[transition-state theory on optB88-vdW//r²SCAN+rVV10] amorphous HfO2 with 6.7 OH per nm², reaction [C4H9S]* + ZrCp(NMe2)3 → NMe2* + [C4H9S]Zr(C5H5)(NMe2)2 (ZrCp(NMe2)3 = (cyclopentadienyl)tris(dimethylamido)zirconium) at a full inhibitor layer of butanethiol (bound by BuSH + OH* → C4H9S* + H2O; 3.3 per nm²), less one molecule per cell,, 1.19 nm² cell, gas at 10 Pa (remark: not checked against measurements; in the adsorbed product the ligand only bridges to the surface; no saddle was found; one patch of a glass that a learned potential made; the products lie above the transition state; with estimated vibrations): log10 of the site-normalised net rate (s⁻¹) at 150 °C, parallel reactions not considered = -10.2, log10 of the site-normalised net rate (s⁻¹) at 250 °C, parallel reactions not considered = -8.8, log10 of the site-normalised net rate (s⁻¹) at 350 °C, parallel reactions not considered = -6.8